Crystal & Space group & Case & Functional & Remark & Result & experiment \\
\hline
ruthenium nickel silicide RuNiSi2 & P2_1 & -1% strain applied along the [001] axis & MACE-MPA-0 (machine-learned potential) & - & atomic volume 12.1 Å3/atom & - \\
chalcopyrite copper aluminum disulfide & I-42d & +4.5% strain applied along the [100] axis & PBE & - & unit cell dimension c 10.39 Å; density 3.357 g/cc; average nearest-neighbor distance ⟨d_NN⟩ 2.305 Å; shortest center-to-vertex distance in the Al coordination polyhedron 2.291 Å; distance from Al to its farthest first-shell neighbor 2.292 Å; mean ε_trans -1.599 % & unstrained CuAlS2 (I-42d): density 3.45 g/cm³; unstrained CuAlS2 (chalcopyrite, I-42d): a = 5.32, c = 10.43 Å (298 K) \\
titanium tantalum carbide TiTaC2 & R-3m & - & PBEsol & - & D(E) averaged from about 0.2 eV below to about 0.2 eV above E_F 0.292 states/eV per atom; average Fermi velocity 6.787 10⁵ m/s & - \\
α-cristobalite silica & - & - & PBE+D3 & doubtful: it includes the strain energy of another functional's geometry & enthalpy of formation -2.74 eV per atom & formation enthalpy -909.5 kJ/mol (α-cristobalite, 298 K) \\
ordered In0.75Ga0.25As & Pmm2 & (001)-plane biaxial strain: +1% & PBEsol & - & a 4.268 Å; cell length b 8.560 Å; unit cell dimension c 5.906 Å; density 5.494 g/cc; average nearest-neighbor distance ⟨d_NN⟩ 2.558 Å; shortest center-to-vertex distance in the Ga coordination polyhedron 2.482 Å & - \\
InBAs2 & P-4m2 & (001)-plane biaxial strain: +3% & LDA & - & atomic volume 20.3 Å3/atom & - \\
hafnium niobium titanium carbide Hf2NbTi3C6 & C2/m & (001) plane strained biaxially by -3.6%, remaining dimensions unchanged & MACE-MPA-0 (machine-learned potential) & - & strain energy per atom 68.46 meV atom⁻¹; average in-plane stress (tensile positive) -29.91 GPa & - \\
Ga6InAs3Sb4 & R3m & - & r2SCAN & doubtful: the gap is so narrow that the bands may be crossed or inverted & calculated minimum direct energy gap 0.093 eV & - \\